Simulation summary

Task: estimate the transition-state theory on optB88-vdW//r²SCAN+rVV10 (no better than guessing on published processes) result for the initial uptake of MoOCl4 with no inhibitor on bare Mo(110) versus α-cristobalite SiO2(101) with 4.9 NH2 per nm² (precursor at 10 Pa) (remark: r2SCAN+rVV10 missed its lab check on sticking probabilities; first steps on ideal surfaces, not a film's selectivity; the slab has a lower form; this approach missed its lab check on selectivity; uptake on Mo(110) may be too high).
Answer: log10 of the uptake rate on Mo(110) over that on aminated cristobalite (250 °C) 0.9, log10 of the uptake rate on Mo(110) over that on aminated cristobalite (400 °C) 1.8 and log10 of the uptake rate on Mo(110) over that on aminated cristobalite (550 °C) 2.4